AlMe2Cl adsorbed on fluorinated bixbyite In2O3(111), with 10.1 F per nm², coverage 0.56 per nm², intact by ωB97M-V//r2SCAN+rVV10 (remark: not checked against measurements; one of several forms of this termination; a bond of the surface opens) => adsorption energy referenced to half a gas-phase [AlMe2Cl]2 molecule -1.83 eV
AlMe3 adsorbed on amorphous Al2O3 with 7.2 F per nm², coverage 0.90 per nm², intact by r2SCAN+rVV10 (remark: not checked against measurements; partly dissociated, with a bond stretched by over 18%; one small patch, and a learned potential made the glass; the surface is metastable, as it has a lower form; at best metastable, as a reacted form is lower in r2SCAN+rVV10; a bond of the surface opens) => E(adsorbate/surface) − E(surface) − ½E(Al2Me6) -0.91 eV
AlCl3 adsorbed on a free monolayer of WS2, coverage 0.72 per nm², intact by rev-vdW-DF2//r2SCAN+rVV10 (remark: not checked against measurements) => adsorption energy E_ads, with ½ E(Al₂Cl₆) as the adsorbate reference -0.05 eV
atomic C on the Ru/Si-terminated CsCl-type RuSi(110) surface, 1.4 C atoms/nm², most stable site by RPBE on rescaled rev-vdW-DF2 geometries (remark: the same calculation in rev-vdW-DF2 missed its lab check on pure metals) => ΔE_ads(C) vs. CH₄(g) − 2 H₂(g) (< 0 exothermic) 2.68 eV
AlMe2Cl adsorbed on Ge(100)-(2×1), with one SH and one H on each dimer, and every SH on the same side of the row, coverage 0.78 per nm², intact by r2SCAN+rVV10 (remark: not checked against measurements) => adsorption energy referenced to half a gas-phase [AlMe2Cl]2 molecule -0.30 eV
atomic O on the Pt(111) surface, 2.1 O atoms/nm², most stable site by r2SCAN+rVV10 on rescaled rev-vdW-DF2 geometries (remark: the same calculation in rev-vdW-DF2 missed its lab check on pure metals) => oxygen chemisorption energy (gas reference: H₂O minus H₂, exothermic negative) 1.07 eV
H-terminated GaN(0001), reaction GaCl(g) → GaCl* (adsorption of a growth species), H on three top atoms in four, 1.05 nm² cell by rev-vdW-DF2//r2SCAN+rVV10 (remark: not checked against measurements) => energy of adsorption (negative when energetically favourable) -1.60 eV
one NH3 molecule on free-standing pristine hexagonal bilayer SiO2 by RPBE-D3(0) on r2SCAN+rVV10 geometries (remark: r2SCAN+rVV10 missed its lab check on the few such cases measured) => E_ad at the equilibrium physisorption distance (negative means bound) -0.122 eV, energy change from the free gas to the well inside the opening -0.031 eV
AlMe3 adsorbed on bare CoSi2(111), ending in a Si-Co-Si trilayer, coverage 0.91 per nm², intact by r2SCAN+rVV10 (remark: not checked against measurements; at best metastable, as a reacted form is lower in r2SCAN+rVV10) => E(adsorbate/surface) − E(surface) − ½E(Al2Me6) -0.27 eV
S(ads) on the Cu (111) facet, 2.0 S atoms/nm², most stable site by BEEF-vdW on rescaled rev-vdW-DF2 geometries (remark: the same calculation in rev-vdW-DF2 missed its lab check on pure metals) => sulfur chemisorption energy (gas reference: H₂S minus H₂, exothermic negative) -1.07 eV
S(ads) on the Ru (0001) facet, 1.7 S atoms/nm², most stable site by r2SCAN+rVV10 on rescaled rev-vdW-DF2 geometries (remark: the same calculation in rev-vdW-DF2 missed its lab check on pure metals) => sulfur chemisorption energy (gas reference: H₂S minus H₂, exothermic negative) -2.73 eV
AlMe2Cl adsorbed on fluorinated MgO(111), with 13.1 bridging F per nm², coverage 1.09 per nm², intact by rev-vdW-DF2//r2SCAN+rVV10 (remark: not checked against measurements) => adsorption energy referenced to half a gas-phase [AlMe2Cl]2 molecule 0.29 eV
clean GaAs(001)-c(4×4)α, reaction As2(g) → As2* (adsorption of a growth species), 1.28 nm² cell by r2SCAN+rVV10 (remark: not checked against measurements) => energy of adsorption (negative when energetically favourable) -1.26 eV
adatom of silicon on the RhAl(110) surface terminated by a mixed aluminum–rhodium layer, 1.3 Si atoms/nm², most stable site by RPBE on rescaled rev-vdW-DF2 geometries (remark: the same calculation in rev-vdW-DF2 missed its lab check on pure metals) => adsorption energy (Si taken from solid Si, negative if exothermic) -0.02 eV
atomic S on the Si-terminated tetragonal MoSi2(112) surface, 1.2 S atoms/nm², most stable site by RPBE on rescaled rev-vdW-DF2 geometries (remark: the same calculation in rev-vdW-DF2 missed its lab check on pure metals) => sulfur chemisorption energy (gas reference: H₂S minus H₂, exothermic negative) -0.94 eV
AlMe2Cl adsorbed on TiN(111), with a full layer of NH in the places of the next N, coverage 1.08 per nm², intact by r2SCAN+rVV10 (remark: not checked against measurements; an idealized termination; a bond of the surface opens) => adsorption energy referenced to half a gas-phase [AlMe2Cl]2 molecule -0.78 eV